compound; symmetry; theory; colour CIELAB (L*); colour CIELAB (a*); colour CIELAB (b*); colour CIELAB (C*)
Ca2ScHfP4; P2/m; DFT (r2SCAN); 67; -3; 4; 5
Sc2Pt4GaSi; Amm2; DFT (r2SCAN); 75; -1; 1; 1
SrPd4BiAs2; P4/mmm; DFT (r2SCAN); 71; 3; 0.00; 3
BaSrAu2 intermetallic; #38; DFT (r2SCAN); 67; 14; 9; 17